{"compound": "BaPb2F6", "space_group": "I4/mmm", "system": "metal: La", "method": "r2SCAN+U", "reduction limit against La [V]": 2.21, "capacity for La of the first step of reduction [mAh/g]": 91}